clean MgO(100), etch step NF3(g) → F (on 1 Mg) + NF2 (on 3 Mg and 1 O), with the surface's O-Mg and Mg-O parted (NF3 breaking its N-F bond), supercell cross-section 1.41 nm² by RPBE//r²SCAN+rVV10 (remark: not checked against measurements) → energy change on adsorption of the intact reactant (negative if bound) 0.15 eV, ΔE (separated reactants → product) -0.15 eV
dissociation of adsorbed SiH3Cl into adsorbed SiH3 and adsorbed Cl on Ni-terminated δ-Ni2Si(100), axes ordered b < a < c, at a PF3 precoverage of 2.9 nm⁻², cell cross-section 1.05 nm^2 by r²SCAN+rVV10//rev-vdW-DF2 (remark: the same calculation in rev-vdW-DF2 missed its lab check on clean surfaces' barriers; the layer rearranges into a higher form than its reference, and a lower one may exist; the barrier may be too high, as the path starts above the reactants' lowest state) → reverse activation barrier from the separately adsorbed products 1.20 eV
TaAl3 in I4/mmm, D022 structure, in compression along [110], other stresses relaxed by r²SCAN (remark: past the first instability in r2SCAN) → deformation energy (26% compressive strain) 2516.8 meV per atom, deformation energy (28% compressive strain) 3134.9 meV per atom, deformation energy (30% compressive strain) 3867.3 meV per atom
amorphous In-Ga oxide (In:Ga = 3:1), O atom (bonded to 4 In; 3.71 Å from the defect) at an O vacancy with one H 2.3 Å away (charge -1; as H on metal; the missing O was bonded to 3 In; the metals nearest to the vacant site are In at 1.3 Å, In at 2.0 Å, In at 2.5 Å, In at 3.7 Å and In at 3.8 Å) by LAK on r²SCAN geometries (remark: such values missed their lab check; a learned potential made the glass; the structure isn't a minimum in HSE06; it may ionize in a larger cell; metals trap two of the electrons, and in HSE06 such forms are almost never as stable as charge +1) → ¹⁷O quadrupolar coupling constant C_Q 2.96 MHz
O vacancy in the vicinity of the a-Al2O3/a-HfO2 interface, 0.9 Å into the a-Al2O3 from interface 1 by TASK (remark: one site in one model; a metastable level in HSE06; a lower structure may be missing; the same calculation in HSE06 missed its lab check) → Fermi level above the amorphous HfO2 VBM at which charge states +2 and +1 have equal formation energy 3.58 eV
zinc blende GaP, Au_Ga center, charge +1, spin 3/2, about Td symmetry, nucleus: Au with 4 P at 2.42 Å, part of the defect and with the most spin by PBEsol on HSE06 geometries (remark: the ground state is unsure; a mean over unlike nuclei or directions; not a gapped ground state in this method) → local spin population from Voronoi analysis 0.419 electrons
adsorbed Al(acac)(CH3)2 on the aluminum-terminated (10-11) face of Ni2Al3, acac: acetylacetonate by detailed balance with unit sticking on r²SCAN+rVV10//rev-vdW-DF2 (remark: the same calculation in rev-vdW-DF2 missed its lab check on binding energies) → log10 k_des(200 °C) in s⁻¹ -10.7, log10 k_des(300 °C) in s⁻¹ -5.3, log10 k_des(400 °C) in s⁻¹ -1.5
Ru(0001) with a quarter monolayer of atomic oxygen adsorbed at hcp hollows in a (2×2) arrangement, N atom (bonded to 2 C and Si, and to Ru of the surface) of intact adsorbed SiH2(NEt2)2, surface coverage 0.57 nm⁻² by r²SCAN on r²SCAN+rVV10 geometries (remark: partly dissociated, with a bond stretched by over 18%; at best metastable, as a reacted form is lower; a bond of the surface opens) → ground-state q_Bader(N) -1.38 e, Bader charge of N with the core hole (hole charge included) -1.29 e, gain in QTAIM electron population of the adsorbate due to the core hole (exaggerates the charge transfer) 0.64
Cl-terminated Si0.5Ge0.5(100)-(2×1) with one Cl per dimer atom, etch step (*Si)GeCl3 + *Si-Cl → *Si-*Si + GeCl4(g), where the two that stay were already bonded before the step (GeCl4 leaving, with a neighbour's Cl; once the site has reacted with 2 HCl), initial coordination shell of the reacting Ge: 3 Cl at 2.15, 2.15 and 2.15 Å plus 1 Si at 2.43 Å, scissile bond 2.43 Å, supercell area 1.22 nm² by r²SCAN+rVV10 (remark: this method missed its lab check on desorption; includes the strain of a crowded layer; may include the relief of strain in an etched pit; one random arrangement of the alloy) → rxn energy (to sep. products) 1.95 eV
a 4-atom Pt cluster on monolayer MoSe2, lowest form found, unreacted with the surface by rev-vdW-DF2 (remark: the same calculation in r2SCAN+rVV10 missed its lab check; the program warned about an electronic state) → average binding energy per atom of the supported cluster, free-atom reference (positive = bound) 3.80 eV
substitutional N on the O site near the interface of SiO2 on the polar faces of GaN, N-face (000-1) GaN/a-SiO2 interface 2, site 2.6 Å into the SiO2, bonded to 2 Si by HSE (remark: one site in one model) → total spin magnetic moment (q = -1) 0.00 Bohr magnetons, d_min of the N atom (bond to Si, q = -1) 1.700 angstrom, IAO charge of the N atom, charge state -1 -1.10 e
a-In-Ga-O (cation ratio In:Ga = 1:5), Ga atom (neighbours O at 1.86, 1.86 and 1.87 Å; H at 1.53 Å; nearest metal Ga at 2.94 Å; 1.53 Å from the defect) at an O vacancy holding one H (charge -1; as H on metal; the missing O was bonded to 3 Ga; nearest metals Ga at 1.8 Å, Ga at 1.8 Å, Ga at 2.0 Å, Ga at 3.3 Å and Ga at 3.6 Å) by LAK on r²SCAN geometries (remark: such values missed their lab check; a learned potential made the glass; metals trap two of the electrons, and in HSE06 such forms are almost never as stable as charge +1; the sign means little, as η is near 1) → ⁷¹Ga quadrupolar coupling constant C_Q 30.9 MHz, η_Q 0.98
OH adsorbed on amorphous Si3N4 with 4.3 F and 4.3 NH per nm², coverage 0.86 × 10¹⁴ cm⁻², molecular state by r²SCAN+rVV10 (remark: one small patch, and a learned potential made the glass; the surface is metastable, as it has a lower form; a bond of the surface opens) → shortest bond from adsorbate O to surface Si 1.63 angstrom, largest change in O-H bond length on adsorption -0.013 angstrom
gaseous SbCl2(NEtMe), name: dichloro(ethylmethylamido)antimony by PBE0-D3(BJ)//ωB97X-D3(BJ) (remark: not checked against measurements) → IE_v 8.51 eV, EA_adiab 1.48 eV, E(neutral) − E(anion) at the anion's equilibrium geometry 2.81 eV
rutile GeO2 in P4_2/mnm, Y_Ge center, charge +1, spin 1, about C2v symmetry, nucleus: Ge with 6 O at 1.79 to 1.94 Å, 1.94 Å from the atom with the most spin, mean of 2 alike by r²SCAN on HSE06 geometries → C_Q(⁷³Ge) 25.8 MHz, local spin population from Voronoi analysis -0.009 electrons
aminated monoclinic HfO2(001), with 3.8 bridging NH2 and 3.8 bridging OH per nm², then modified (added HCl: 1.9 per nm²), recoil ejection of Cl from the surface, kick along the outward normal to the Cl atom, which has 2 Cl-Hf bonds to the surface and lies 0.96 Å below the highest atom, 1.06 nm² cell at 0 K, one trajectory after a recoil of 6.975 eV by r²SCAN molecular dynamics → force on chlorine directed back towards the surface at 8.68 fs 1.16 eV/Å, force on chlorine directed back towards the surface at 17.68 fs 1.08 eV/Å, force on chlorine directed back towards the surface at 26.68 fs 0.92 eV/Å, force on chlorine directed back towards the surface at 35.68 fs 0.84 eV/Å, force on chlorine directed back towards the surface at 46.18 fs 0.78 eV/Å, force on chlorine directed back towards the surface at 55.18 fs 0.74 eV/Å
one extra Ti atom in organosilicate glass (SiCOH) with a 1:1 methyl:Si ratio, E_F at midgap by DD-PBE0 on r²SCAN geometries (remark: not checked against measurements; the glass is a bond-switching model; a higher charge may be more stable; no lower charge was tried) → lowest-energy charge state 2 e
Pd segregant at the Ta-terminated Mo(110)/WC-type TaN(0001) coincidence interface, one impurity atom per 1.05 nm², near-coincidence match of 15:14 surface cells, in-plane rotation 0.4°, misfit accommodated by straining TaN 1.4% and -0.7% by GGA-PBEsol (remark: the same calculation in r2SCAN missed its lab check; an idealized interface, with no sites tried inside the TaN) → Rice-Wang embrittlement energy per solute atom, signed negative for embrittlers and positive for cohesion enhancers, solute ending up on the TaN fracture surface -1.05 eV
the first transition state in the aqueous cleavage of the Si-C bond of SiF3-C2H5 (a cluster model of a low-k film, as made or after a plasma) by OH⁻, 3 further explicit waters, etchant at 1 mol/L, associative path; at this point: Si-O forms and H transfer by B3LYP-D4/C-PCM → length of the Si–C bond to the leaving group 1.828 angstrom, imaginary frequency magnitude 32 1/cm, r(Si–O, forming) 3.021 angstrom, angle between the forming bond and the leaving-group bond 80 °
gaseous Sc(SiH3)Cl2, name: dichloro(silyl)scandium by binary-encounter-Bethe (BEB) theory on G0W0 levels//ωB97X-D3(BJ) (remark: not checked against measurements) → total ionization cross section at an incident electron energy of 10 eV 0.127 Å², total ionization cross section at an incident electron energy of 12 eV 0.522 Å², total ionization cross section at an incident electron energy of 15 eV 3.02 Å², total ionization cross section at an incident electron energy of 20 eV 7.05 Å², total ionization cross section at an incident electron energy of 30 eV 11.9 Å², total ionization cross section at an incident electron energy of 50 eV 15.1 Å²
W in Pm-3n, Cr hopping between interstitial positions by optB86b-vdW on r²SCAN geometries (remark: not checked against measurements) → highest saddle-point energy along the Cr diffusion path relative to bulk Cr 6.22 eV
AlRh in Pm-3m, Sc solute, chemical potentials bounded by the elemental phases or spontaneous vacancy formation, competing compounds not considered by r²SCAN (remark: this method missed its lab check) → activation energy for Al-vacancy-mediated diffusion at equilibrium under Rh-rich conditions, referenced to the most stable site 2.23 eV, equilibrium activation energy for diffusion by the Al vacancy mechanism, relative to its most stable site (Al-rich limit) 4.01 eV
monoclinic ZrO2 in P2_1/c, Ta_Zr center, charge 0, spin 1/2, about C1 symmetry, nucleus: Ta with 7 O at 2.01 to 2.23 Å, part of the defect and with the most spin by PBEsol on HSE06 geometries (remark: transition-metal guests' couplings missed their lab check; much of the isotropic part may be the PAW potential's error; the PAW potential made test molecules' isotropic parts too large; the orbital term is left out, and may be large; the isotropic part lacks core polarization) → isotropic hyperfine interaction parameter for tantalum-181 -221 MHz
C in Fd-3m, nearest-neighbor O_C–S_C pair, charge +1, spin 1/2, about Cs symmetry, nucleus: C with 4 C at 1.54 to 1.55 Å, 2.51 Å from the atom with the most spin, mean of 2 alike by r²SCAN on HSE06 geometries → local spin population from Voronoi analysis 0.011 electrons
CuAu-type GaInAs2, Ag_Ga center, In and Ga in alternate (001) planes (the real alloy is mostly random), charge -2, atom: Ga with 4 As at 2.41 to 2.50 Å, 4.2 Å from the defect by r²SCAN → Ga Bader charge q (ground state) 0.67 e, Δq_Bader(Ga) relative to the pristine bulk -0.01 e
amorphous oxide with a metal composition of In:Ga:Zn = 4:1:1, In atom (neighbours O at 2.10, 2.13, 2.14 and 2.18 Å; H at 1.92 Å; nearest metal In at 3.16 Å; 1.92 Å from the defect) at an O vacancy holding one H (charge +1; as H on metal; the missing O was bonded to 3 In and 1 Zn; nearest metals In at 2.2 Å, In at 2.3 Å, Zn at 2.5 Å, In at 2.6 Å and Ga at 3.3 Å) by LAK ΔSCF on r²SCAN geometries (remark: not checked against measurements; a learned potential made the glass; without the cell's charged background, about 0.2 eV higher per unit of positive charge) → ΔE_B(In 3d) with respect to the pristine-film In average 0.33 eV
the reaction BH3* → BH2* + H* on Rh(211) precovered with 1.7 acac per nm², 1.78 nm² cell, acac: acetylacetonate by r²SCAN+rVV10//rev-vdW-DF2 (remark: the same calculation in rev-vdW-DF2 missed its lab check on clean surfaces' barriers; any barrier to entering the layer is left out; the slab's lower magnetic state isn't used) → transition-state energy relative to the gas-phase reactant -2.97 eV
Ge dangling-bond defect of the Ge_2O≡Ge type near the interface of GeO2 on Ge(001), 0.9 Å into the Ge from interface 1, total charge 0, reaction: among the atoms of Ge-Cl + H2O, a step that breaks Ge-Cl and O-H and forms Ge-O, Ge-Cl, Ge-O and O-H by HISS (remark: one path at one site in one model; may include a change elsewhere in the stack; not checked against measurements) → initial-state energy E_IS referenced to the isolated neutral passivated dangling bond and H2O(g) -0.10 eV, ΔE of the final state (reference: passivated site alone at q = 0 and free H2O) -0.08 eV
TiC in Fm-3m, I_i center, I_C plus the kicked-out C atom, p_HI = p_H2 = 1 bar, competing compounds not considered by RPBE on rescaled r²SCAN geometries (remark: not checked against measurements; the small cell strains the interstitial, raising its energy) → log₁₀ c_eq (dissolved I atoms per host atom, T = 100 °C) -133.2, log₁₀ c_eq (dissolved I atoms per host atom, T = 400 °C) -76.0, log₁₀ c_eq (dissolved I atoms per host atom, T = 800 °C) -49.4
Al–N bond breaking in AlF2(H2O)-NHAl(OH)2(H2O) (AlN model cluster) by H2O2(aq) with its O–O bond retained, +3 explicit H₂O, c(etchant) = 1 mol/L, metal first coordinates the entering group, alternative to the most favorable path found by ωB97M-V/SMD//B3LYP-D4 (remark: this method missed its lab check; rough, as a constrained structure stands in for a saddle; the metal has fewer neighbors than in many solids, so may react far more easily than its film; the metal may hold too few waters; ωB97M-V's barriers on metals are below measured ones; forms with a further bridge, which can be much lower, were left out) → maximum Gibbs energy rise from the reactants or any minimum to a later transition state at 25 °C 66.5 kJ/mol
AlN(10-10) surface with one terminal Al-F bond per top-layer Al and one terminal N-H bond per top-layer N, etch step *Al + *NH2 + HCl(g) → *Al-Cl + NH3(g) (HCl turning NH2 into NH3; once the site has reacted with 1 HCl), supercell cross-section 0.93 nm² by r²SCAN+rVV10 (remark: not checked against measurements; a higher saddle may lie on the way; includes a rearrangement after desorption; includes the relief of any strain from the step before; the saddle covers only a later part of the step) → overall activation energy (maximum energy rise from any state to any later state, desorption included) 2.33 eV
the reaction Ti(CH3CH(CH3)O)2* → Ti(CH3CH(CH3)O)(CH3C(CH3)O)* + H* on Si/Ti-terminated Ti5Si3(0001) by rev-vdW-DF2 (remark: the program warned about an electronic state) → C-H bond length in the transition state (breaking bond) 1.50 angstrom, imaginary frequency of the transition state (magnitude, rigid slab) 948 1/cm, q_ads(TS), net Bader charge -0.32 e, zero-point energy contribution to the forward activation barrier -0.18 eV